* ordered W₀.₅Mo₀.₅Te₂ (P6̄m2, hexagonal), at 4.5 gigapascals: rev-vdW-DF2 mean electron mass 0.38 electron masses
* MoVS4 (P-3m1): PBE density of states within about 0.4 eV of the Fermi level 0.250 states/eV per atom, spin polarisation near the Fermi level -20.88 %, largest spin moment on one atom 0.792 μB
* ReMoO₆ (P4mm, tetragonal): PET-OMAD-S (machine-learned potential) volume 13 Å³ per atom
* CaVS₃ (P4mm, tetragonal), NM calculation: LDA (remark: doubtful: it includes the strain energy of another functional's geometry) energy relative to the ferromagnetic start 80.39 meV per V atom
* molybdenum monocarbide (P6₃/mmc, hexagonal), at 10 gigapascals: r2SCAN volume 10 Å³ per atom
* YLuTa2O8 (C2): r2SCAN energy of formation -3.6 eV per atom
* hexagonal-diamond germanium (P6₃/mmc, hexagonal), -2.25% uniaxial deformation along [112̄0]: Tersoff (force field) lowest optical phonon at the zone centre (negative if imaginary) 111.6 cm⁻¹
* Sr3Zr2O7 (I4/mmm): r2SCAN volume 15 Å³ per atom
* Mn3Ni3AsP2 (P-6), +1.2% biaxial strain in the (0001) plane: rev-vdW-DF2 calculated band gap 0.0 eV
* delafossite copper indium oxide: GW (G₀W₀@PBE) calculated smallest direct gap 1.636 eV
* RuNiGa₂ (P4/mmm, tetragonal): LDA elastic Debye temperature 425.0 K
* ordered CsCl₀.₅Br₀.₅ (P4/mmm, tetragonal), +3% (001) biaxial strain: PBEsol lattice constant a 6.054 Å, lattice constant c 4.106 Å, density 4.206 g/cm³, mean distance to the nearest neighbour 3.658 Å, shortest distance from Cl to its first shell of neighbours 3.658 Å, longest distance from Cl to its first shell of neighbours 3.658 Å